Ru(0001), with a full layer of H in fcc hollows, C atom (in C8H21HfO4; bonded to 3 H and C; C-C 1.52 Å; one of 3 alike) of reacted Hf(OEt)4 (turned into C8H21HfO4 (with H from the slab, on Ru)), coverage 0.63 per nm² by RPBE ΔSCF on r2SCAN+rVV10 geometries (remark: its lab check passed, but had no case like this; other products may be lower) => core-level C 1s binding energy (from the Fermi level, calibrated to one measured line) 284.63 eV
elementary step H<sub>2</sub>* → 2H* on Ir(211) with a H precoverage of 9.1 × 10¹⁴ atoms/cm², periodic surface cell of 1.09 square nanometres by RPBE//rev-vdW-DF2 (remark: a stray imaginary mode, so a lower structure may lie near; the saddle is mainly another motion than the bond's breaking) => activation barrier from the adsorbed reactant 0.24 eV, reverse activation barrier from the separately adsorbed products 0.83 eV, energy of the transition state relative to the gas-phase reactant 0.26 eV